Simulation summary

Within r2SCAN, Pt5Cu6Au [Cmmm] is found to have an average net Bader charge per Pt atom of -0.42 e, an average net Bader charge per Cu atom of 0.40 e and an average net Bader charge per Au atom of -0.30 e.

trigonal AgSb(PO4)2 [P-3, No. 147] was studied in r2SCAN, where its average net Bader charge per Ag atom equals 0.79 e, its average net Bader charge per Sb atom equals 3.25 e, its average net Bader charge per P atom equals 3.88 e and its average net Bader charge per O atom equals -1.47 e.

monoclinic ordered Ba0.5Ca1.5Au [C2/m, No. 12] was studied in r2SCAN, where its average net Bader charge per Ba atom equals 1.13 e, its average net Bader charge per Ca atom equals 1.12 e and its average net Bader charge per Au atom equals -2.24 e.

orthorhombic U2In3Sn3 [Pmmm, No. 47] was studied in r2SCAN, where its average net Bader charge per U atom equals 1.22 e, its average net Bader charge per In atom equals -0.26 e and its average net Bader charge per Sn atom equals -0.55 e.

cubic MoNi4Pd [F-43m, No. 216] was studied in r2SCAN, where its average net Bader charge per Mo atom equals 0.95 e, its average net Bader charge per Ni atom equals -0.14 e and its average net Bader charge per Pd atom equals -0.38 e.

Within r2SCAN, tetragonal Y3ZrAg2 [P4/mmm, No. 123] is found to have an average net Bader charge per Y atom of 1.38 e, an average net Bader charge per Zr atom of -0.98 e and an average net Bader charge per Ag atom of -1.58 e.

monoclinic BaNi3Sb2 [C2/m, No. 12] was studied in r2SCAN, where its average net Bader charge per Ba atom equals 1.25 e, its average net Bader charge per Ni atom equals -0.17 e and its average net Bader charge per Sb atom equals -0.37 e.

tetragonal TiNbPd14 [P4/mmm, No. 123] was studied in r2SCAN, where its average net Bader charge per Ti atom equals 1.61 e, its average net Bader charge per Nb atom equals 1.57 e and its average net Bader charge per Pd atom equals -0.23 e.

TaOCl2 [C2/m] was studied in r2SCAN+rVV10, where its average net Bader charge per Ta atom equals 2.38 e, its average net Bader charge per O atom equals -1.19 e and its average net Bader charge per Cl atom equals -0.59 e.

hexagonal Hf6RuSi2 [P-62m, No. 189] was studied in r2SCAN, where its average net Bader charge per Hf atom equals 1.05 e, its average net Bader charge per Ru atom equals -2.40 e and its average net Bader charge per Si atom equals -1.94 e.

Within r2SCAN, BaGe2F6 [C2/c] is found to have an average net Bader charge per Ba atom of 1.77 e, an average net Bader charge per Ge atom of 1.48 e and an average net Bader charge per F atom of -0.79 e.

tetragonal ZrPd6Au2 [P4_2/mnm, No. 136] was studied in r2SCAN, where its average net Bader charge per Zr atom equals 1.89 e, its average net Bader charge per Pd atom equals -0.18 e and its average net Bader charge per Au atom equals -0.41 e.

orthorhombic Rb3AuI2 [Immm, No. 71] was studied in r2SCAN+rVV10, where its average net Bader charge per Rb atom equals 0.81 e, its average net Bader charge per Au atom equals -0.81 e and its average net Bader charge per I atom equals -0.81 e.

tetragonal Hf2CrIn [P4/mmm, No. 123] was studied in r2SCAN, where its average net Bader charge per Hf atom equals 0.89 e, its average net Bader charge per Cr atom equals -0.82 e and its average net Bader charge per In atom equals -0.96 e.

cobalt blue (CoAl2O4) was studied in r2SCAN+U, where its average net Bader charge per Co atom equals 1.36 e, its average net Bader charge per Al atom equals 2.58 e and its average net Bader charge per O atom equals -1.63 e.

Within r2SCAN, rhombohedral Cm2Rh3Cu [R-3m, No. 166] is found to have a mean net atomic charge of curium from Bader analysis of 1.25 e, an average net Bader charge per Rh atom of -0.78 e and an average net Bader charge per Cu atom of -0.16 e.